Calculated properties

compound; symmetry; case; method; remark; result
amorphous phase of In-Ga-Zn-O with 2:1:3 cation stoichiometry; -; "O atom (bonded to 3 Zn; to 1 In and 3 Zn without the defect; 2.66 Å from the defect) at an O vacancy holding two H (charge 0; as two H on metals; the missing O was bonded to 3 In and 1 Zn; nearest metals In at 2.0 Å, Zn at 2.3 Å, In at 2.5 Å, In at 2.5 Å and Zn at 2.6 Å)"; DFT-r2SCAN; "not checked against measurements; a learned potential made the glass; with the core hole its sign may differ"; "O 1s binding energy shift in the initial-state approximation, relative to the O mean in the pristine film 0.02 eV; initial-state O 1s core-level binding energy shift relative to the same atom in the defect-free structure -0.21 eV"
a Si dangling bond (backed by two Si and one O) with added H near the interface of SiO2 on Si(001) under 1.5% biaxial tension; -; 0.8 Å into the Si from interface 2; DFT-HSE06; "one site in one model; a lower structure may be missing; this method missed its lab check"; "energy released on trapping interstitial hydrogen from 8.2 Å inside the silicon (positive if bound, Fermi energy at the silicon valence band top) 1.54 eV; binding energy relative to interstitial H at a depth of 8.2 Å in the Si (positive if bound) with the Fermi level at Si midgap 2.42 eV; BE vs. interstitial H at depth 8.2 Å in Si (EF at Si CB edge, positive = bound) 2.48 eV"
single Ag atom on free-standing 1L 1H-MoS₂ with one S vacancy in the upper face at ε = +2% (biaxial tension); -; -; RPBE on r²SCAN+rVV10 geometries; the same calculation in r2SCAN+rVV10 missed its lab check; relative energy of the deepest site (zero: adatom on pristine sheet) -1.58 eV
alpha-AlF₃; R-3c, no. 167; niobium on the aluminum site; r²SCAN with HSE06 band edges; -; "highest stable charge state 2 e; lowest stable charge state q -1 e"
Pt(MeCp)Me3 adsorbed on bare rutile TiO2(110); -; molecular adsorption, coverage 0.87 nm⁻²; rev-vdW-DF2//r²SCAN+rVV10; "not checked against measurements; depends on the slab's thickness"; adsorption energy, defined as E(adsorbate/surface) − E(surface) − E(free adsorbate) -0.94 eV
gaseous FeF(CO); -; name: carbonylfluoroiron; G0W0@ωB97X-D3(BJ)//ωB97X-D3(BJ); not checked against measurements; "binding energy of occupied level 1 counted down from the HOMO, degenerate levels counted once 8.5 eV; binding energy of occupied level 2 counted down from the HOMO, degenerate levels counted once 10.2 eV; binding energy of occupied level 3 counted down from the HOMO, degenerate levels counted once 10.5 eV; binding energy of occupied level 4 counted down from the HOMO, degenerate levels counted once 12.1 eV; binding energy of occupied level 5 counted down from the HOMO, degenerate levels counted once 12.8 eV; binding energy of occupied level 6 counted down from the HOMO, degenerate levels counted once 13.0 eV"
an N vacancy near the interface of SiO2 on the polar faces of Al0.25Ga0.75N; -; 0.7 Å into the Al0.25Ga0.75N from interface 2, the N face, (000-1), of Al0.25Ga0.75N against SiO2, at a site bonded to 1 Al + 2 Ga + 1 Si; DFT-HSE06; "one site in one model; the defect moves or rebonds away from this site; includes a wider rearrangement of the stack; this method missed its lab check"; "E(+3/+1) − EV, with EV of Al₀.₂₅Ga₀.₇₅N 1.36 eV; CTL (+3/+1) depth below the Al₀.₂₅Ga₀.₇₅N CBM 2.36 eV; E(+3/+1) − EV, with EV of amorphous SiO₂ 2.24 eV; thermodynamic transition level (+3/+1), energy below the conduction band minimum of amorphous SiO₂ 5.24 eV"
InP; -; gallium on the phosphorus site, charge -1, spin 1/2, about C1 symmetry, nucleus: In with 3 P at 2.55 to 2.58 Å and 1 Ga at 2.68 Å, 2.68 Å from the atom with the most spin; DFT-HSE06; -; "net unpaired spin inside the atomic Voronoi polyhedron 0.214 electrons; net s-electron spin within the atom's projector augmented-wave sphere 0.045 electrons; net p-electron spin within the atom's projector augmented-wave sphere 0.180 electrons; Nd↑ − Nd↓ in the atom's PAW sphere 0.015 electrons"
NiAl3; Pnma; cementite-type structure, axes c < a < b, in tension along [100], other stresses relaxed; RPBE; -; "true tensile stress at 12.5% strain 10.6 GPa; true tensile stress at 13.8% strain 10.4 GPa; true tensile stress at 15% strain 10.1 GPa"
GaP; -; gallium–phosphorus divacancy (Vac_Ga–Vac_P), charge 0, atom: P with 4 Ga at 2.31 to 2.41 Å, 3.9 Å from the defect; HSE06 ΔSCF on r²SCAN geometries; "such values missed their lab check, which had only other elements; one k-point can split like atoms by about 0.3 eV"; P 2p core-level shift relative to the perfect crystal 0.39 eV
HfZrO4; Pc; Y on Hf's site next to interstitial H, polar orthorhombic phase, Hf and Zr in alternate (001) planes, charge -1, spin 1/2, about C1 symmetry, nucleus: H with 1 O at 1.02 Å, 1 Y at 2.41 Å, 1 Hf at 2.42 Å and 1 Zr at 2.57 Å, part of the defect, 2.57 Å from the atom with the most spin; DD-PBE0 on HSE06 geometries; this charge is never the stable one; "¹H Fermi contact coupling 29.5 MHz; T(¹H) (A∥ = A_iso + 2T) 19.3 MHz; net unpaired spin inside the atomic Voronoi polyhedron 0.229 electrons"
HfF₄ + CH₃CH(CH₃)OH → Hf(CH₃CH(CH₃)O)F₃ + HF (protonolysis, gas phase); -; -; ωB97M-V//ωB97X-D3(BJ); -; "Eckart tunneling correction factor for the highest transition state at 100 °C 1; Eckart tunneling correction factor for the highest transition state at 200 °C 1; Eckart tunneling correction factor for the highest transition state at 300 °C 1; Eckart tunneling correction factor for the highest transition state at 400 °C 1"
fluorinated m-HfO₂(-111) at a coverage of 18.3 F atoms nm⁻²; -; "surface Hf atom (bonded to 7 O and F; 5.5 Å below the adsorbate-free surface's top heavy atom) beside intact adsorbed InMe3, θ = 0.76 nm⁻²"; HSE06 ΔSCF on r²SCAN+rVV10 geometries; "its lab check passed, but had no case like this; the surface is metastable, as it has a lower form; partly dissociated, with a bond stretched by over 18%; its calibration, in a metal, may not carry over; at best metastable, as a reacted form is lower; a bond of the surface opens; less sure for a transition metal in a compound"; BE(Hf 4f7/2) relative to E_vac of the surface prior to adsorption (single-line experimental calibration) 23.95 eV
P-doped silica glass (PSG, atomic P/Si = 1/8, Si₃₂P₄O₇₄ supercell); -; reaction P-O + H2S → P-SH + H-O of one molecule with one P-O bond, single typical site: bond length 1.58 Å, P under attack with 4 O neighbors, departing O with 2 P neighbors and a bond angle of 132°; PBE0-D3(BJ) on r²SCAN+rVV10 geometries; "the glass is a bond-switching model; the highest of 2 saddles; a higher saddle may lie on the way"; calculated HOMO–LUMO gap of the transition-state cell at Γ 5.49 eV
MoP; P-6m2, no. 187; tantalum on the molybdenum site, chemical potentials bounded by the elemental phases or spontaneous vacancy formation, competing compounds not considered; RPBE on r²SCAN geometries; not checked against measurements; "solution energy of Ta under Mo-rich conditions, relative to bulk Ta -0.31 eV; solution energy of Ta under P-rich conditions, relative to bulk Ta -1.56 eV"
vapor-phase protonolysis (C5H5)Ru(CO)2Et + PH₃ → Ru(C₂H₅)(PH₂)(CO)₂ + CpH; -; -; ωB97X-D3(BJ); -; "ΔS_rxn at 298 K and 1 bar 31.2 J/(mol K); ΔZPVE from reactants to products 2.9 kJ/mol"